At the GGA-PBEsol level, the neutral point defect V_Si (site 6 of 8) in Hf4 Ir1 Si8 Ti3 (space group Pm, #6) (32-atom cell, from the pure elements) shows a defect formation energy of 1.71 eV.
At the GGA-PBEsol level, the neutral point defect v_Ir in L10 VIr (space group P4/mmm, #123) (under +0.75% of biaxial strain in the (001) plane, 32-atom cell, Ir-rich) shows a defect formation energy of 3.36 eV.
According to GGA-PBEsol, the neutral point defect V_Na (site 1 of 2) in Cl8 Na2 Ti3 (space group R3m, #160) (26-atom cell, from the pure elements) has a defect formation energy of 1.18 eV.
According to rev-vdW-DF2, the neutral point defect Ruᵢ in Br3 Ru1 (space group P6₃/mcm, #193) (under +1.2% of biaxial strain in the (0001) plane, 24-atom cell, Br-rich) has a defect formation energy of 3.78 eV.
According to PET-OMAD-S (machine-learned potential), a neutral Si-on-Ti antisite in TiSi (space group Cmmm) (32-atom cell, Ti-rich) has a defect formation energy of 2.14 eV.
According to GGA-PBEsol, the neutral point defect Si_Ge in Ge3 N8 Si3 (space group R3̄m, #166) (28-atom cell, from the pure elements) has a defect formation energy of -2.43 eV.
At the r²SCAN level, a neutral P vacancy (next to 2 Al and 2 Ga) in AlGa2P3 (space group I-4m2) (30-atom cell, from the pure elements) (remark: doubtful: it includes the strain energy of another functional's geometry) shows a defect formation energy of 4.24 eV.
According to r²SCAN, the neutral point defect Se_S in Nb1 Pt1 S1 Se3 (space group P3m1, #156) (24-atom cell, from the pure elements) (remark: doubtful: it includes the strain energy of another functional's geometry) has a defect formation energy of 0.37 eV.